Calculated properties

Q: What does r2SCAN+rVV10 with HSE06 band edges give for hexagonal BaAg5(10-10)/monoclinic gallium oxide (100) (remark: this method failed a lab check: a barrier's change between two metals on one substrate)?
A: The electron barrier is 0.175 eV and the hole barrier is 3.99 eV.

Task: estimate the r2SCAN+rVV10 with HSE06 band edges result for cubic niobium carbide (100)/monoclinic tricalcium tungstate (010), lattice match 2 (remark: this method failed a lab check: a barrier's change between two metals on one substrate).
Answer: electron barrier 0.602 eV and hole barrier 4.02 eV

Q: What does r2SCAN+rVV10 with HSE06 band edges give for cubic titanium nitride (100)/monoclinic magnesium tungstate (010) (remark: this method failed a lab check: a barrier's change between two metals on one substrate)?
A: The electron barrier is 0.292 eV and the hole barrier is 4.52 eV.

Q: What does r2SCAN+rVV10 with HSE06 band edges give for cubic gold(111)/orthorhombic beryllium silicon nitride (010) (remark: this method failed a lab check: a barrier's change between two metals on one substrate)?
A: The electron barrier is 3.80 eV and the hole barrier is 2.70 eV.

Q: What does r2SCAN+rVV10 with HSE06 band edges give for cubic scandium trialuminide (100)/orthorhombic magnesium orthosilicate (101) (remark: this method failed a lab check: a barrier's change between two metals on one substrate)?
A: The electron barrier is 2.17 eV and the hole barrier is 4.61 eV.

Q: What does r2SCAN+rVV10 with HSE06 band edges give for Ta(110) on Sr-ended SrHfO3(101) (orthorhombic perovskite structure)?
A: The electron barrier is 1.24 eV.

Q: What does r2SCAN+rVV10 with HSE06 band edges give for Fm-3m Pt(110) on Pnma Ca3SiO(100) (remark: this method failed a lab check: a barrier's change between two metals on one substrate)?
A: The electron barrier is 0.540 eV and the hole barrier is 0.0137 eV.

Q: What does r2SCAN+rVV10 with HSE06 band edges give for iridium(111)/Zr-terminated orthorhombic perovskite-structured strontium zirconate (101)?
A: The electron barrier is 2.48 eV.

Q: What does r2SCAN+rVV10 with HSE06 band edges give for hexagonal CoSn(10-10)/cubic calcium oxide (100) (remark: this method failed a lab check: a barrier's change between two metals on one substrate)?
A: The electron barrier is 2.27 eV and the hole barrier is 3.05 eV.

Q: What does r2SCAN+rVV10 with HSE06 band edges give for cubic vanadium(110)/trigonal hafnium diselenide (0001) (remark: this method failed a lab check: a barrier's change between two metals on one substrate)?
A: The electron barrier is 0.150 eV and the hole barrier is 0.849 eV.

Q: What does r2SCAN with HSE06 band edges give for a beryllium contact to cadmium sulfide (000-1) (remark: this method failed a lab check: a barrier's change between two contacts on one III–V crystal; this method failed a lab check: a barrier's change between two nitrides or other such compounds on Si or Ge)?
A: The electron barrier is -0.220 eV and the hole barrier is 2.38 eV.

Q: What does r2SCAN+rVV10 with HSE06 band edges give for Fm-3m Pd(110) on P-4m2 InGaP2(112) [zincblende (110)], fit 4 (remark: this method failed a lab check: a barrier's change between two metals on one substrate)?
A: The electron barrier is 0.917 eV and the hole barrier is 0.863 eV.

Task: estimate the r2SCAN+rVV10 with HSE06 band edges result for cubic hafnium nitride (100)/cubic gallium nitride (100) (remark: this method failed a lab check: a barrier's change between two metals on one substrate).
Answer: electron barrier 1.02 eV and hole barrier 1.98 eV

Task: estimate the r2SCAN+rVV10 with HSE06 band edges result for Fm-3m NiSi2(111) on P-3m1 Er2O2Se(0001), fit 2 (remark: this method failed a lab check: a barrier's change between two metals on one substrate; 4f levels left out).
Answer: electron barrier 1.59 eV and hole barrier 1.38 eV

Q: What does r2SCAN with HSE06 band edges give for a nickel monoaluminide contact to cadmium selenide (10-10) (remark: this method failed a lab check: a barrier's change between two contacts on one III–V crystal; this method failed a lab check: a barrier's change between two nitrides or other such compounds on Si or Ge)?
A: The electron barrier is -0.121 eV and the hole barrier is 1.54 eV.

Task: estimate the r2SCAN with HSE06 band edges result for a vanadium disilicide contact to Ga2AsSb(001) (remark: this method failed a lab check: a barrier's change between two contacts on one III–V crystal; this method failed a lab check: a barrier's change between two nitrides or other such compounds on Si or Ge).
Answer: electron barrier 0.155 eV and hole barrier 0.256 eV